| Compound | System | Theory | Remark | Isotropic ²⁷Al HFCC [MHz] | Axial part b of the aluminum-27 hyperfine interaction (A∥ = A_iso + 2b) [MHz] |
|---|---|---|---|---|---|
| α-alumina | carbon substituting for oxygen next to a missing oxygen atom, charge +1, spin 1/2, about C1 symmetry, nucleus: Al with 5 O at 1.88 to 2.02 Å and 1 C at 1.99 Å, 1.99 Å from the atom with the most spin | r2SCAN on HSE06 geometries | the isotropic part lacks core polarization | 32.6 | 5.58 |
| wurtzite aluminum nitride | missing nitrogen atom, charge -2, spin 1/2, about Cs symmetry, nucleus: Al with 4 N at 1.87 to 1.91 Å, 3.35 Å from the atom with the most spin, mean of 2 alike | r2SCAN on HSE06 geometries | the isotropic part lacks core polarization | 10.2 | 0.74 |